Simulation summary

| Formula | Space group | System | Functional | Remark | Result |
|---|---|---|---|---|---|
| Hf2Nb2Zn | I4/mmm | - | r²SCAN+SOC | - | mean density of states in a window of roughly ±0.2 eV centred on E_F 0.976 states/eV per atom |
| tetragonal BaCd3Zn | I4mm | - | r²SCAN+SOC | - | mean density of states in a window of roughly ±0.2 eV centred on E_F 0.651 states/eV per atom |
| orthorhombic CaO6Pb2Pt | Cmmm | uniaxial [100] strain of +3% | PBEsol | doubtful: the average over energy may be far from the value at the Fermi level itself, and can even change the other way | mean density of states in a window of roughly ±0.2 eV centred on E_F 0.298 states/eV per atom |
| monoclinic ordered Al0.5In0.5P0.25As0.75 | C2/m | +3.6% biaxial strain parallel to (001), zero out-of-plane strain | PBEsol | - | mean density of states in a window of roughly ±0.2 eV centred on E_F 0.444 states/eV per atom; ΔE vs. the undeformed cell 26.90 meV atom⁻¹; mean in-plane stress (negative in compression) 5.530 GPa |
| rhombohedral La2NiSi | R3m | in the unit cell of La2NiGa | LDA (VWN) | - | mean density of states in a window of roughly ±0.2 eV centred on E_F 0.850 states/eV per atom; mean Fermi speed 2.339 10⁵ m/s |
| tetragonal GeHfTe | P4/nmm | - | PBEsol+SOC | - | mean density of states in a window of roughly ±0.2 eV centred on E_F 0.207 states/eV per atom |
| tetragonal Al4LaRhSi2 | P4/mmm | - | mBEEF | - | mean density of states in a window of roughly ±0.2 eV centred on E_F 0.289 states/eV per atom |
| rock-salt InTe | - | (111) biaxial strain, ε = -1.2% | HSE06 | doubtful: the k-mesh, or the interpolation on it, may be too coarse | mean density of states in a window of roughly ±0.2 eV centred on E_F 0.450 states/eV per atom; mean Fermi speed 9.990 10⁵ m/s |
| BaAu2 | P6/mmm | - | HSEsol | doubtful | mean density of states in a window of roughly ±0.2 eV centred on E_F 0.280 states/eV per atom; mean Fermi speed 7.210 10⁵ m/s |
| cubic Ir3W | Pm-3m | - | revTPSS | - | mean density of states in a window of roughly ±0.2 eV centred on E_F 0.699 states/eV per atom; mean Fermi speed 4.592 10⁵ m/s |
| orthorhombic MoPtRuTa | Pmmm | - | HSE12 | - | mean density of states in a window of roughly ±0.2 eV centred on E_F 0.465 states/eV per atom; mean Fermi speed 8.390 10⁵ m/s |
| tetragonal IrMo2Si3 | P4/mmm | (110) biaxial strain, ε = +3% | BEEF-vdW | - | mean density of states in a window of roughly ±0.2 eV centred on E_F 0.692 states/eV per atom; ΔE vs. the undeformed cell 20.28 meV atom⁻¹; mean in-plane stress (negative in compression) 7.353 GPa |
| tetragonal Pt2Si | - | (100) biaxial strain, ε = +2.4% | BLYP | - | mean density of states in a window of roughly ±0.2 eV centred on E_F 0.266 states/eV per atom; mean Fermi speed 10.57 10⁵ m/s; ΔE vs. the undeformed cell 6.522 meV atom⁻¹; mean in-plane stress (negative in compression) 2.522 GPa |
| orthorhombic NiP3Si2 | Imm2 | - | AM05 | - | mean density of states in a window of roughly ±0.2 eV centred on E_F 0.242 states/eV per atom |
| tetragonal Ag2GaLaPt | I4mm | in the unit cell of Mg2LaPtGa | mBEEF | - | mean density of states in a window of roughly ±0.2 eV centred on E_F 0.404 states/eV per atom |
| HfIr3 | Pm-3m | at 2 GPa | r2SCAN | - | mean density of states in a window of roughly ±0.2 eV centred on E_F 0.655 states/eV per atom; mean Fermi speed 5.118 10⁵ m/s |
| trigonal NbReS3Se | P3m1 | - | HSE06+D3(BJ) | - | mean density of states in a window of roughly ±0.2 eV centred on E_F 0.364 states/eV per atom; spin polarization near E_F 51.67 %; maximum site-projected spin moment 0.398 μB |
| monoclinic CFe2Si2Y2 | C2/m | at 6 GPa | r2SCAN | - | mean density of states in a window of roughly ±0.2 eV centred on E_F 0.424 states/eV per atom |
| tetragonal Au2In | I4/mcm | - | HSE06 | - | mean density of states in a window of roughly ±0.2 eV centred on E_F 0.242 states/eV per atom |
| tetragonal C3NbVW | I4mm | uniaxial [100] strain of +1% | PBEsol | - | mean density of states in a window of roughly ±0.2 eV centred on E_F 0.481 states/eV per atom; ΔE vs. the undeformed cell 1.411 meV atom⁻¹; axial stress under uniaxial loading (tensile positive) 4.526 GPa |
| SrIr5 | P6/mmm | - | HSE06 | - | mean density of states in a window of roughly ±0.2 eV centred on E_F 0.979 states/eV per atom |
| trigonal Lu3S2Te | P-3m1 | in the unit cell of La3TeS2 | r²SCAN+SOC | - | mean density of states in a window of roughly ±0.2 eV centred on E_F 0.639 states/eV per atom |
| NaCl-type GaTe | - | - | HISS | - | mean density of states in a window of roughly ±0.2 eV centred on E_F 0.368 states/eV per atom; mean Fermi speed 12.16 10⁵ m/s |
| trigonal AlGa2N2P | P3m1 | - | r2SCAN | - | mean density of states in a window of roughly ±0.2 eV centred on E_F 0.059 states/eV per atom |
| orthorhombic Nb4Ni | Fmmm | - | PBEsol | - | mean density of states in a window of roughly ±0.2 eV centred on E_F 0.984 states/eV per atom |
| orthorhombic ordered Hf0.5Ti1.5CN | Pmmm | - | HSE12 | - | mean density of states in a window of roughly ±0.2 eV centred on E_F 0.191 states/eV per atom |
| orthorhombic HfN4NbTi2 | Pmm2 | in the unit cell of HfZr2NbN4 | HSE06 | - | mean density of states in a window of roughly ±0.2 eV centred on E_F 0.427 states/eV per atom |
| orthorhombic MoP4TaTi2 | Pmm2 | - | r2SCAN | - | mean density of states in a window of roughly ±0.2 eV centred on E_F 0.485 states/eV per atom; spin polarization near E_F -19.36 %; maximum site-projected spin moment 0.335 μB |
| CsCl-type RuSi | - | shear strain of +1.12% between the [110] and [001] directions | HSE06 | - | mean density of states in a window of roughly ±0.2 eV centred on E_F 0.127 states/eV per atom; ΔE vs. the undeformed cell 0.418 meV atom⁻¹; shearing stress 0.992 GPa |
| 4H-Au | - | initially P63/mmc | LDA | - | mean density of states in a window of roughly ±0.2 eV centred on E_F 0.287 states/eV per atom |
| hexagonal AuBa | P6_3/mmc | - | AM05 | - | mean density of states in a window of roughly ±0.2 eV centred on E_F 0.609 states/eV per atom; mean Fermi speed 4.295 10⁵ m/s |
| rhombohedral CNi3 | - | (0001) biaxial strain, ε = +2.4% | LDA | - | mean density of states in a window of roughly ±0.2 eV centred on E_F 0.620 states/eV per atom; ΔE vs. the undeformed cell 9.481 meV atom⁻¹; mean in-plane stress (negative in compression) 6.759 GPa |